First-principles data

- zirconium tin selenide ZrSnSe4 [P2/m]: DFT-HSE06 calculated electronic band gap 0.29 eV
- Ti4In3 intermetallic [P6_3/m]: DFT-r2SCAN theoretical density 6.61 g/cm3, decomposition energy (negative if stable) 82 meV atom⁻¹, cohesive energy (E_coh) 3.87 eV/atom, DOS at the Fermi level 0.45 per eV per atom